Computed values

- amorphous In-Ga-Zn oxide (In:Ga:Zn = 1:3:6), O atom (bonded to 1 Ga and 2 Zn; 3.80 Å from the defect) at interstitial H (charge -1; as a hydroxyl; nearest metals Zn at 2.5 Å, Zn at 2.6 Å, In at 2.7 Å, In at 2.8 Å and In at 3.1 Å): LAK on r2SCAN geometries (remark: such values missed their lab check; a learned potential made the glass; metals trap two of the electrons, and in HSE06 such forms are almost never as stable as charge +1) quadrupole coupling C_Q of ¹⁷O 4.46 MHz